Simulation summary

MgRuB (Fddd) by r2SCAN, at 300 K with vibrations -> volume at 300 K with vibrations by r2SCAN 13.17 Å³ per atom